Calculated properties

1. bixbyite In₂O₃ (Ia-3, no. 206), Ir on the In site (Ir(In)), charge +2, spin 1, on the In site with 6 O at a mean 2.18 Å, about Ci symmetry: HSE06 net spin on all the In atoms 0.04 electrons, net spin on all the Ir atoms 1.26 electrons, net spin on all the O atoms 0.70 electrons
2. amorphous gallium-zinc oxide (1:2 Ga:Zn), O atom (bonded to 1 Ga and 3 Zn; 3.58 Å from the defect) at an O vacancy with one H 2.4 Å away (charge -1; as H on metal; the missing O was bonded to 1 Ga and 3 Zn; the metals nearest to the vacant site are Zn at 1.6 Å, Ga at 1.8 Å, Zn at 2.0 Å, Zn at 2.5 Å and Zn at 3.5 Å): r²SCAN (remark: not checked against measurements; a learned potential made the glass; metals trap two of the electrons, and in HSE06 such forms are almost never as stable as charge +1; without the cell's charged background, about 0.2 eV higher per unit of positive charge; with the core hole its sign may differ) initial-state O 1s binding-energy shift (relative to its element's mean in the defect-free film) -0.23 eV, initial-state O 1s binding-energy shift (relative to the same atom without the defect) -0.05 eV
3. amorphous In-Ga-Zn oxide (In:Ga:Zn = 1:1:4), Ga atom (bonded to 4 O; 3.46 Å from the defect) at an O vacancy (charge +2; the missing O was bonded to 1 In and 3 Zn; nearest metals Zn at 1.8 Å, Zn at 2.0 Å, Zn at 2.2 Å, In at 2.4 Å and Ga at 3.5 Å): r²SCAN (remark: such values missed their lab check; a learned potential made the glass) quadrupole coupling C_Q of ⁷¹Ga 9.8 MHz, field-gradient asymmetry η 0.81
4. gaseous GaCl2(OH2), name: aquadichlorogallium: G0W0@ωB97X-D3(BJ)//ωB97X-D3(BJ) (remark: not checked against measurements) binding energy of occupied level 13 (counted from the highest, with levels of like energy grouped) 20.8 eV, binding energy of occupied level 14 (counted from the highest, with levels of like energy grouped) 24.4 eV, binding energy of occupied level 15 (counted from the highest, with levels of like energy grouped) 24.8 eV, binding energy of occupied level 16 (counted from the highest, with levels of like energy grouped) 27.1 eV, binding energy of occupied level 17 (counted from the highest, with levels of like energy grouped) 27.1 eV, binding energy of occupied level 18 (counted from the highest, with levels of like energy grouped) 34.4 eV
5. clean Cu(111), reaction MoF6 → MoF5* + F* (dissociative adsorption), 0.88 nm² surface cell: r2SCAN+rVV10 (remark: not checked against measurements) adsorption energy before reaction (negative if bound) -1.55 eV
6. CH₃CH* dissociation to CH₃C* + H* at the (100) surface of iridium: RPBE//rev-vdW-DF2 activation barrier from the adsorbed reactant 0.22 eV
7. amorphous GeSe2, reaction Ge-Se + H2S → Ge-SH + H-Se of one molecule with one Ge-Se bond, at one 2.39 Å bond picked as typical, with the attacked Ge bonded to 4 Se, and the leaving Se to 2 Ge at an angle of 80° to the bond: r2SCAN+rVV10 (remark: not checked against measurements; a learned potential made the glass) energy of the molecule beside the bond before it reacts (relative to the free gas and the empty glass) 0.39 eV
8. tetragonal GeO₂, Sb–vacancy complex (Sb(Ge)–V(O)), minimum-energy configuration at every charge state: DD-r2SCAN (remark: the pair may not be bound; not checked against measurements) relaxation volume (charge +3, Fermi level at the valence band top) 10.2 Å³, relaxation volume (charge +3, Fermi level at the conduction band bottom) 35.2 Å³, slope of the formation energy with tensile biaxial strain in the (001) plane (charge +3, Fermi level at the valence band top) -162 meV/%, slope of the formation energy with tensile strain under uniaxial stress along [100] (charge +3, Fermi level at the valence band top) -42 meV/%
9. Er-substituted Pbca HfO₂ (antipolar orthorhombic), Er/(all cations) = 6.25%, compensating O vacancy site fraction = 1.56%, εxx = εyy = +2% referred to the polar phase's (111) plane, this phase's own lowest-energy orientation, one SQS realization, Hf₃₀Er₂O₆₃: PBEsol (remark: not checked against measurements) energy relative to the polar Pca21 film -7.6 meV per formula unit
10. CHF₃ on clean Si₀.₅Ge₀.₅(100)-p(2×2) with buckled dimers, molecularly adsorbed at 0.82 per nm²: r2SCAN+rVV10 (remark: one random arrangement of the alloy) net Bader charge on the adsorbate -0.04 e, vacuum level shift on adsorption -0.20 eV
11. rutile SnO2 (P42/mnm), Ni on Sn's site, charge -2, spin 1, about D2h symmetry, nucleus: Ni with 6 O at 2.08 to 2.09 Å, part of the defect and with the most spin: PBEsol on HSE06 geometries (remark: not a gapped ground state in this method) net spin on the atom (in its Voronoi cell) 1.688 electrons
12. perovskite LaLuO3, (110) film at +2% biaxial strain, space group Pnma, pseudocubic axes a ≤ b: LDA (remark: the same calculation in r2SCAN+rVV10 missed its lab check; r2SCAN+rVV10 missed a lab check of how strain shifts anatase's soft mode) soft-mode frequency along a 132 cm-1, soft-mode frequency along b 132 cm-1, soft-mode frequency along c 90 cm-1, soft-mode share of the ionic permittivity along a 0.22, soft-mode share of the ionic permittivity along b 0.22, soft-mode share of the ionic permittivity along c 0.34